r2SCAN+rVV10 gives Cl(S) in 2H-TaS2 (dopant: Cl, 25%) (remark: doubtful) a DOS within ~0.4 eV of E_F of 0.339 states/eV per atom.
GGA-PBEsol predicts that V(Al)⁰ in cubic Laves phase YAl2 (24-atom simulation cell) (remark: doubtful) has a DOS within ~0.4 eV of E_F of 0.623 states/eV per atom.
GGA-PBE predicts that B82-Zr2Al [P6_3/mmc, hexagonal] has a DOS within ~0.4 eV of E_F of 0.914 states/eV per atom.
GGA-PBE gives the (11-20) surface plane of SrPtAs [P6_3/mmc, hexagonal] (4.3 Å slab) (remark: doubtful) a DOS within ~0.4 eV of E_F of 0.594 states/eV per atom.
rev-vdW-DF2 predicts that P(C) (next to 3 Si) in Sn4Si4C5Ge3 [Pm, monoclinic] (dopant: P, 20%) has a DOS within ~0.4 eV of E_F of 0.229 states/eV per atom.
r²SCAN gives ZrTa6C7 [C2/m, monoclinic] a DOS within ~0.4 eV of E_F of 0.290 states/eV per atom.
GGA-PBEsol gives umangite (Cu3Se2) (remark: doubtful: the average over energy may be far from the value at the Fermi level itself, and can even change the other way) a DOS within ~0.4 eV of E_F of 0.552 states/eV per atom.
r²SCAN gives Ga(Si) (site 5 of 5) in Si5C3Ge2 [Cm, monoclinic] (dopant: Ga, 10%) a DOS within ~0.4 eV of E_F of 0.107 states/eV per atom.